* amorphous Si3N4 with 4.3 NH2 and 4.3 NH per nm², 2,2,6,6-tetramethyl-3,5-heptanedione (enol) adsorbed, 2.33 nm² cell: r2SCAN+rVV10 (remark: not checked against measurements; one patch of a glass that a learned potential made; the slab has a lower form) molecular ΔE_ads (negative for binding) -0.86 eV
* pristine Ru(0001), isopropoxodimethylaluminium adsorbed on a full inhibitor layer of acetic acid (bound by AcOH → C2H3O2* + ½ H2; 7.6 per nm²), 1.57 nm² cell: r2SCAN+rVV10 (remark: not checked against measurements; the inhibitors move aside, over an unknown barrier) molecular ΔE_ads (negative for binding) -1.09 eV
* clean TiN(100) surface, tricarbonyl(2,3-dimethylbutadiene)ruthenium adsorbed on a full inhibitor layer of pyridine (bound by pyridine → C5H4N* + ½ H2; 4.5 per nm²), 1.78 nm² cell: r2SCAN+rVV10 (remark: not checked against measurements; its electronic state is in doubt) molecular ΔE_ads (negative for binding) -0.52 eV
* a-Al2O3 (7.2 OH/nm²), MoO2Cl2 adsorbed on a full inhibitor layer of isopropanol (bound by iPrOH + OH* → C3H7O* + H2O; 3.6 per nm²), 1.11 nm² cell: rev-vdW-DF2//r2SCAN+rVV10 (remark: not checked against measurements; one patch of a glass that a learned potential made; the slab has a lower form) molecular ΔE_ads (negative for binding) -0.31 eV
* pristine W(110), Mo(CO)6 adsorbed on a full inhibitor layer of 3-hexyne (bound by hexyne → C6H9* + ½ H2; 3.4 per nm²), less one molecule per cell,, 1.48 nm² cell: rev-vdW-DF2//r2SCAN+rVV10 (remark: not checked against measurements; the adsorbed molecule has taken so much charge that it has all but reacted) molecular ΔE_ads (negative for binding) -3.39 eV
* a-TiO2 (4.1 OH/nm²), bis(ethylcyclopentadienyl)ruthenium adsorbed on a full inhibitor layer of (dimethylamino)trimethylsilane (bound by SiMe3(NMe2) + H* → SiC3H9* + C2H7N; 3.4 per nm²), 1.46 nm² cell: rev-vdW-DF2//r2SCAN+rVV10 (remark: not checked against measurements; one patch of a glass that a learned potential made) molecular ΔE_ads (negative for binding) -0.66 eV
* pristine Pt(111), HfCl4 adsorbed, 1.07 nm² cell: RPBE//r2SCAN+rVV10 (remark: not checked against measurements; its electronic state is in doubt) molecular ΔE_ads (negative for binding) 0.28 eV
* pristine Ir(111), HfCl4 adsorbed, 1.02 nm² cell: RPBE//r2SCAN+rVV10 (remark: not checked against measurements) molecular ΔE_ads (negative for binding) 0.09 eV
* dried a-SiO2 substrate with strained Si exposed at the surface and free OH at 1.4 groups/nm², MoO2Cl2 adsorbed on a full inhibitor layer of (dimethylamino)trimethylsilane (bound by SiMe3(NMe2) → SiC3H9* + C2H6N*; 0.7 per nm²), 1.45 nm² cell: r2SCAN+rVV10 (remark: not checked against measurements; one patch of a glass that a learned potential made; the slab has a lower form) molecular ΔE_ads (negative for binding) -0.87 eV
* hydroxylated m-ZrO2(-111) slab carrying 4.5 bridging OH per nm², MoO2Cl2 adsorbed, 1.33 nm² cell: HSE06-D3(BJ)//r2SCAN+rVV10 (remark: not checked against measurements; includes a rearrangement of the surface) molecular ΔE_ads (negative for binding) -2.89 eV
* a-HfO2 (6.7 OH/nm²), H2 adsorbed on a full inhibitor layer of acetylacetone (enol) (bound by Hacac + OH* → C5H7O2* + H2O; 3.3 per nm²), 1.19 nm² cell: optB88-vdW//r2SCAN+rVV10 (remark: r2SCAN+rVV10 missed its lab check on layers' densities and losses; one patch of a glass that a learned potential made) molecular ΔE_ads (negative for binding) -0.17 eV
* amorphous InGaZnO4 with 6.9 OH per nm², bis(ethylcyclopentadienyl)ruthenium adsorbed on a full inhibitor layer of butanethiol (bound by BuSH + OH* → C4H9S* + H2O; 5.2 per nm²), 1.16 nm² cell: rev-vdW-DF2//r2SCAN+rVV10 (remark: not checked against measurements; one patch of a glass that a learned potential made; the slab has a lower form) molecular ΔE_ads (negative for binding) -0.63 eV
* H-capped silicon (100)-(2×1) surface, one H on each atom of the dimers, trimethoxy(propyl)silane adsorbed, 1.18 nm² cell: ωB97M-V//r2SCAN+rVV10 (remark: not checked against measurements) molecular ΔE_ads (negative for binding) -0.60 eV
* Si0.5Ge0.5(100)-(2×1), with one H on each dimer atom, methylsilane adsorbed, 1.22 nm² cell: rev-vdW-DF2//r2SCAN+rVV10 (remark: not checked against measurements; one random arrangement of the alloy) molecular ΔE_ads (negative for binding) -0.25 eV
* pristine Mo(110), dicarbonyl(methylcyclopentadienyl)(nitrosyl)molybdenum adsorbed on a full inhibitor layer of acetylacetone (enol) (bound by Hacac → C5H7O2* + ½ H2; 3.3 per nm²), 1.54 nm² cell: optB88-vdW//r2SCAN+rVV10 (remark: not checked against measurements) molecular ΔE_ads (negative for binding) -0.77 eV
* amorphous MoO3 with an OH density of 4.1 nm⁻², as a model of native Mo oxide, MoO2Cl2 adsorbed on a full inhibitor layer of butylphosphonic acid (bound by BuPO3H2 + OH* → PC4H10O3* + H2O; 3.4 per nm²), less one molecule per cell,, 1.46 nm² cell: rev-vdW-DF2//r2SCAN+rVV10 (remark: not checked against measurements; one patch of a glass that a learned potential made; the reference layer relaxed to a lower form) molecular ΔE_ads (negative for binding) -0.56 eV